Calculated properties

one N2 molecule on free-standing graphene with a six-atom hole (one ring) whose 6 rim atoms are replaced by O by transition-state theory on rev-vdW-DF2 on r2SCAN+rVV10 geometries (remark: not checked against measurements; rough, by a factor of ten or more; no tunnelling) => log10 of the through-sheet barrier-crossing rate (s⁻¹ per pore, from the gas phase at 1 bar, 25 °C) 1.9, log10 of the through-sheet barrier-crossing rate (s⁻¹ per pore, from the gas phase at 1 bar, 400 °C) 4.0